| Compound | Case | Functional | Remark | Initial-state oxygen 1s core-electron binding energy minus its mean value in the film without defects [eV] | O 1s binding energy shift in the initial-state approximation, relative to the same atom without the defect [eV] |
|---|---|---|---|---|---|
| low-density non-crystalline InGaZnO₄ (mass density 5.24 g/cm³) | O atom (bonded to 3 In; 3.95 Å from the defect) at interstitial H (charge -1; as a hydroxyl; nearest metals Zn at 2.4 Å, Zn at 2.4 Å, Ga at 2.6 Å, In at 2.9 Å and In at 3.5 Å) | r2SCAN | not checked against measurements; a learned potential made the glass; it may ionize in a larger cell; metals trap two of the electrons, and in HSE06 such forms are almost never as stable as charge +1; without the cell's charged background, about 0.2 eV higher per unit of positive charge; with the core hole its sign may differ | -0.80 | -0.31 |